Simulation summary

ZnHgCd$_2$Se$_3$S (space group Pmm2), -2.4% biaxial strain in the (001) plane; HSE; computed band gap E$_g$: 1.1 eV